DFT results

Crystal; Symmetry; System; Functional; Result
AgMgVO4; Pnma; (101) surface; the study of adsorption in HSE06+D4 (starting from r²SCAN's structures); adsorption energy of OH by HSE06+D4 1.16 eV
monoclinic samarium niobate; C2/c, no. 15; (010) facet; the study of adsorption in HSE06+D4 (starting from r²SCAN's structures); adsorption energy of OH by HSE06+D4 2.099 eV
Zn3Ta2O8; C2/c; (001) surface, slab: large; the study of adsorption in HSE06+D4 (starting from r²SCAN's structures); adsorption energy of OH by HSE06+D4 1.70 eV
MgFeGaO4; Imma; (110) surface, slab: large; the study of adsorption in HSE06+D4 (starting from r²SCAN's structures); adsorption energy of OH by HSE06+D4 -0.09 eV
rhombohedral copper scandium oxide; -; (01-12) facet; the study of adsorption in HSE06+D4 (starting from r²SCAN's structures); adsorption energy of OH by HSE06+D4 0.46 eV
cubic nickel oxide; -; (210) facet, slab: large; the study of adsorption in HSE06+D4 (starting from r²SCAN's structures); adsorption energy of OH by HSE06+D4 0.33 eV
tetragonal PrMg2Au4; I4/mmm, no. 139; (110) facet; the study of adsorption in HSE06+D4 (starting from r²SCAN's structures); "adsorption energy of OH by HSE06+D4 -1.19 eV; adsorption energy of O by HSE06+D4 -0.08 eV; adsorption energy of O less that of OH by HSE06+D4 1.11 eV"
CuFeO3; R-3; (0001) surface; the study of adsorption in HSE06+D4 (starting from r²SCAN's structures); adsorption energy of OH by HSE06+D4 1.75 eV